Computed values

Calculations on Y_Si in 4H-CSi (4H, Si(k) site, neutral charge state, 1 unpaired electron) with r2SCAN + T-matrix (remark: not checked against measurements; leaves out scattering by the defect's spin or reorientation; rough, as its electronic state depends on the k-points) yield a lowest resonant phonon-scattering frequency, sharp or broad, from the scattering phase shifts of 3.0 THz.
With r2SCAN + T-matrix, we obtain for La_B in cubic BN (q = +2) (remark: not checked against measurements; the defect's scattering is probably a little low; a charged defect's resonance can depend on the cell's size) a lowest resonant phonon-scattering frequency, sharp or broad, from the scattering phase shifts of 4.7 THz.